First-principles data

Crystal, Case, Functional, Remark, Result
isolated neutral C–Ca diatomic system, "lowest-lying state found, rV(r)/(Z_1Z_2) in atomic units", scalar-relativistic r2SCAN, not checked against measurements, screening function (1.4 Å apart) 0.00190; screening function (1.5 Å apart) 0.000874; screening function (1.6 Å apart) 0.000128; screening function (1.8 Å apart) -0.00148; screening function (2 Å apart) -0.00283
isolated neutral Ti–Pb diatomic system, "lowest-lying state found, rV(r)/(Z_1Z_2) in atomic units", scalar-relativistic r2SCAN, not checked against measurements, screening function (0.7 Å apart) 0.0207; screening function (0.8 Å apart) 0.0143; screening function (0.9 Å apart) 0.0101
an isolated pair of neutral Cr and Ta atoms, "lowest electronic state found, the interaction energy over the bare nuclei's repulsion", scalar-relativistic r2SCAN, not checked against measurements, screening function (0.7 Å apart) 0.0180; screening function (0.8 Å apart) 0.0115; screening function (0.9 Å apart) 0.00735
isolated neutral Ar–Re diatomic system, "lowest-lying state found, rV(r)/(Z_1Z_2) in atomic units", scalar-relativistic r2SCAN, "not checked against measurements; lacks spin-orbit coupling, which matters here", screening function (1.6 Å apart) 0.00102; screening function (1.8 Å apart) 0.000572; screening function (2 Å apart) 0.000321; screening function (2.2 Å apart) 0.000187; screening function (2.4 Å apart) 0.000115; screening function (2.6 Å apart) 7.31e-05
isolated neutral Ne–Pb diatomic system, "lowest-lying state found, rV(r)/(Z_1Z_2) in atomic units", scalar-relativistic r2SCAN, not checked against measurements, screening function (0.6 Å apart) 0.0361; screening function (0.7 Å apart) 0.0249; screening function (0.8 Å apart) 0.0177
an isolated pair of neutral N and Ca atoms, "lowest electronic state found, the interaction energy over the bare nuclei's repulsion", scalar-relativistic r2SCAN, not checked against measurements, screening function (1.5 Å apart) 6.03e-06; screening function (1.6 Å apart) -0.000802; screening function (1.8 Å apart) -0.00161
isolated neutral Ge–W diatomic system, "lowest-lying state found, rV(r)/(Z_1Z_2) in atomic units", scalar-relativistic r2SCAN, "not checked against measurements; lacks spin-orbit coupling, which matters here", screening function (1.6 Å apart) 0.000457; screening function (1.8 Å apart) 9.77e-05; screening function (2 Å apart) -7.26e-05; screening function (2.2 Å apart) -0.000155
an isolated pair of neutral Ca and Rb atoms, "lowest electronic state found, the interaction energy over the bare nuclei's repulsion", scalar-relativistic r2SCAN, not checked against measurements, screening function (1.2 Å apart) 0.00782; screening function (1.3 Å apart) 0.00600; screening function (1.4 Å apart) 0.00465; screening function (1.5 Å apart) 0.00362; screening function (1.6 Å apart) 0.00282; screening function (1.8 Å apart) 0.00173
system of two uncharged He atoms in free space, "lowest-lying state found, rV(r)/(Z_1Z_2) in atomic units", scalar-relativistic r2SCAN, this method missed its lab check on noble gases' repulsion below 80 eV, screening function (0.05 Å apart) 0.802; screening function (0.07 Å apart) 0.733; screening function (0.1 Å apart) 0.644; screening function (0.125 Å apart) 0.580; screening function (0.15 Å apart) 0.526; screening function (0.2 Å apart) 0.443
isolated neutral H–Ag diatomic system, "lowest-lying state found, rV(r)/(Z_1Z_2) in atomic units", scalar-relativistic r2SCAN, not checked against measurements, screening function (0.6 Å apart) 0.0500; screening function (0.7 Å apart) 0.0320; screening function (0.8 Å apart) 0.0202; screening function (0.9 Å apart) 0.0120; screening function (1 Å apart) 0.00624; screening function (1.1 Å apart) 0.00211
isolated neutral He–Os diatomic system, "lowest-lying state found, rV(r)/(Z_1Z_2) in atomic units", scalar-relativistic r2SCAN, not checked against measurements, screening function (0.35 Å apart) 0.110; screening function (0.4 Å apart) 0.0887; screening function (0.45 Å apart) 0.0717; screening function (0.5 Å apart) 0.0582
isolated neutral Ni–Ge diatomic system, "lowest-lying state found, rV(r)/(Z_1Z_2) in atomic units", scalar-relativistic r2SCAN, not checked against measurements, screening function (0.25 Å apart) 0.180; screening function (0.3 Å apart) 0.141; screening function (0.35 Å apart) 0.111; screening function (0.4 Å apart) 0.0856; screening function (0.45 Å apart) 0.0669; screening function (0.5 Å apart) 0.0535
an isolated pair of neutral Ru and Tl atoms, "lowest electronic state found, the interaction energy over the bare nuclei's repulsion", scalar-relativistic r2SCAN, "not checked against measurements; lacks spin-orbit coupling, which matters here", screening function (1.8 Å apart) 0.000294; screening function (2 Å apart) 7.81e-05; screening function (2.2 Å apart) -2.47e-05; screening function (2.4 Å apart) -6.69e-05
an isolated pair of neutral F and Tl atoms, "lowest electronic state found, the interaction energy over the bare nuclei's repulsion", scalar-relativistic r2SCAN, "not checked against measurements; lacks spin-orbit coupling, which matters here", screening function (0.9 Å apart) 0.0117; screening function (1 Å apart) 0.00818; screening function (1.1 Å apart) 0.00558; screening function (1.2 Å apart) 0.00363; screening function (1.3 Å apart) 0.00216; screening function (1.4 Å apart) 0.00112
isolated neutral Rb–Bi diatomic system, "lowest-lying state found, rV(r)/(Z_1Z_2) in atomic units", scalar-relativistic r2SCAN, not checked against measurements, screening function (0.8 Å apart) 0.0131; screening function (0.9 Å apart) 0.00917; screening function (1 Å apart) 0.00655
an isolated pair of neutral Xe and Au atoms, "lowest electronic state found, the interaction energy over the bare nuclei's repulsion", scalar-relativistic r2SCAN, not checked against measurements, screening function (1.5 Å apart) 0.000997; screening function (1.6 Å apart) 0.000698; screening function (1.8 Å apart) 0.000331; screening function (2 Å apart) 0.000146; screening function (2.2 Å apart) 5.74e-05; screening function (2.4 Å apart) 1.73e-05
an isolated pair of neutral Br and Ta atoms, "lowest electronic state found, the interaction energy over the bare nuclei's repulsion", scalar-relativistic r2SCAN, not checked against measurements, screening function (0.35 Å apart) 0.0831; screening function (0.4 Å apart) 0.0647; screening function (0.45 Å apart) 0.0513; screening function (0.5 Å apart) 0.0410; screening function (0.6 Å apart) 0.0257; screening function (0.7 Å apart) 0.0167
isolated neutral Pd–Sb diatomic system, "lowest-lying state found, rV(r)/(Z_1Z_2) in atomic units", scalar-relativistic r2SCAN, not checked against measurements, screening function (2.4 Å apart) -0.000149
an isolated pair of neutral As and Re atoms, "lowest electronic state found, the interaction energy over the bare nuclei's repulsion", scalar-relativistic r2SCAN, "not checked against measurements; lacks spin-orbit coupling, which matters here", screening function (1.6 Å apart) 0.000403; screening function (1.8 Å apart) 2.6e-05; screening function (2 Å apart) -0.000129; screening function (2.2 Å apart) -0.000173
isolated neutral C–Ni diatomic system, "lowest-lying state found, rV(r)/(Z_1Z_2) in atomic units", scalar-relativistic r2SCAN, not checked against measurements, screening function (1.4 Å apart) -0.00180
isolated neutral As–Ru diatomic system, "lowest-lying state found, rV(r)/(Z_1Z_2) in atomic units", scalar-relativistic r2SCAN, not checked against measurements, screening function (0.3 Å apart) 0.130; screening function (0.35 Å apart) 0.101; screening function (0.4 Å apart) 0.0807; screening function (0.45 Å apart) 0.0658; screening function (0.5 Å apart) 0.0525; screening function (0.6 Å apart) 0.0333
isolated neutral S–Cs diatomic system, "lowest-lying state found, rV(r)/(Z_1Z_2) in atomic units", scalar-relativistic r2SCAN, not checked against measurements, screening function (0.6 Å apart) 0.0439; screening function (0.7 Å apart) 0.0310; screening function (0.8 Å apart) 0.0227; screening function (0.9 Å apart) 0.0173; screening function (1 Å apart) 0.0133; screening function (1.1 Å apart) 0.0101
isolated neutral Y–Hg diatomic system, "lowest-lying state found, rV(r)/(Z_1Z_2) in atomic units", scalar-relativistic r2SCAN, not checked against measurements, screening function (0.35 Å apart) 0.0821; screening function (0.4 Å apart) 0.0647; screening function (0.45 Å apart) 0.0510; screening function (0.5 Å apart) 0.0403; screening function (0.6 Å apart) 0.0264; screening function (0.7 Å apart) 0.0180
an isolated pair of neutral Sn and Lu atoms, "lowest electronic state found, the interaction energy over the bare nuclei's repulsion", scalar-relativistic r2SCAN, not checked against measurements, screening function (2.6 Å apart) -9.99e-05